Simulation summary

Be on the As site in arsenic selenide (As2Se3) [C2/m, no. 12] (Wyckoff position 4i, 6-fold coordinated by Se, average bond length 2.68 Å) was studied in HSE06, where its distance from the Be atom to its nearest neighbour, Se (charge +1) equals 2.18 Å, its displacement of the Be atom from the lattice site (charge +1) equals 0.68 Å, its distance from the Be atom to its nearest neighbour, Se (charge -1) equals 2.23 Å and its displacement of the Be atom from the lattice site (charge -1) equals 0.65 Å.